DFT results

pre-reactive complex for gas-phase ligand exchange between MoOF₄ and Al(CH₃)₂Cl to form MoOClF₃ and Al(CH₃)₂F, spin multiplicity 1 by ωB97X-V => Mo-F distance (bond that the reaction breaks) 2.01 Å, Mo-F Mayer bond order (bond that the reaction breaks) 0.44, Al-Cl distance (bond that the reaction breaks) 2.12 Å, Al-Cl Mayer bond order (bond that the reaction breaks) 1.15, Mo-Cl distance (bond that the reaction forms) 4.39 Å, Mo-Cl Mayer bond order (bond that the reaction forms) 0.00